Compound	Space group	Case	Method	Electron drift mobility along the second-best axis at T = 300 K from AMSET [cm²/(V s)]	Relative contribution of polar optical phonons to electron scattering in the pure crystal at 300 K [%]	AMSET-calculated mobility at 300 K for an electron concentration of 10¹⁹ cm⁻³ [cm²/(V s)]	AMSET n-type conductivity at 300 K for n = 10¹⁹ cm⁻³ [S/cm]	Electron deformation potential [eV]	ε∞ used in AMSET
AsCsZn	P6₃/mmc, no. 194	temperature: 300, carriers: electrons, doping: 19	DFT-r2SCAN	71	99	128	206	1.8	8.4